DFT results

Crystal; System; Theory; Remark; Result
the aqueous cleavage of the Zr-O bond of Zr(OH)3-OZr(OH)3 (a cluster model of ZrO2) by water; 2 further explicit waters, in pure water, hydrolysis; ωB97M-V/SMD//B3LYP-D4; "this method missed its lab check; includes the metal's uptake of water; the metal may hold too few waters; forms with a further bridge, which can be much lower, were left out"; "reactant complex (RC) electronic energy relative to infinitely separated reactants -125.7 kJ/mol; electronic energy change from isolated reactants to the transition state for zirconium–oxygen bond cleavage -74.1 kJ/mol; E_el(product complex) − E_el(separated reactants) -77.7 kJ/mol"
the aqueous cleavage of the Ti-N bond of Ti(OOH)(OH)2-NHTi(OH)3 (a cluster model of titanium nitride in peroxide) by H3PO4; 3 further explicit waters, etchant at 1 mol/L, a path on which the metal first binds the new group; ωB97M-V/SMD//B3LYP-D4; "this method missed its lab check; includes the metal's uptake of water; the metal may hold too few waters; forms with a further bridge, which can be much lower, were left out"; "reactant complex (RC) electronic energy relative to infinitely separated reactants -140.7 kJ/mol; electronic energy change from the separated reactants to the first transition state (forming the Ti-O bond) -111.1 kJ/mol; E_el(intermediate) − E_el(separated reactants) with the bond intact and a new non-H2O ligand on the metal -132.2 kJ/mol; electronic energy of TS2 (Ti-N bond cleavage and H transfer) relative to the separated reactants -93.5 kJ/mol; E_el(product complex) − E_el(separated reactants) -238.6 kJ/mol"